BaMg2Ge2 [I4/mmm], (100) surface, 4.6 Å film by DFT-PBEsol → electron work function 2.84 eV
BaCaMnTe3 [Cmcm, No. 63], neutral calcium-on-barium antisite, supercell size: 36 atoms by DFT-HSE06 (remark: not the ground state) → calculated largest gap near EF 1.673 eV, calculated E_LUMO − E_HOMO 1.673 eV, total magnetization of the cell 30 μB, maximum site-projected spin moment 4.588 μB